Computed values

| Compound | System | Theory | Electron affinity (EA) [eV] |
|---|---|---|---|
| cadmium chloride | 2D sheet, biaxial strain ε∥ = -1% | HSE06 | 3.31 |